Calculated properties

BeK2GeCl6 (R3, rhombohedral); PET-OMat-S (machine-learned potential); lowest zone-centre optic mode frequency (negative when imaginary) 29.21 1/cm
ordered In0.25Al0.75As0.5P0.5 (P3m1, trigonal); DFT (r2SCAN); lowest zone-centre optic mode frequency (negative when imaginary) 54.17 1/cm